{"formula": "C3 Ti2 V1", "sg": "Immm, #71", "case": "(100) biaxial strain, ε = +1%", "xc": "GFN1-xTB (tight binding)", "cell volume per atom [Å³/atom]": 9.3}
{"formula": "Mg6SeTe5", "sg": "Cmmm", "case": "+1.6% biaxial strain in the (001) plane", "xc": "GGA-PBEsol", "cell volume per atom [Å³/atom]": 25.5}
{"formula": "LaErPAs", "sg": "R3m", "xc": "SevenNet-0 (machine-learned potential)", "cell volume per atom [Å³/atom]": 25.7}
{"formula": "Hf3Ti3N4O6", "sg": "Cm", "case": "-1.2% biaxial strain in the (001) plane", "xc": "r²SCAN", "cell volume per atom [Å³/atom]": 12.5}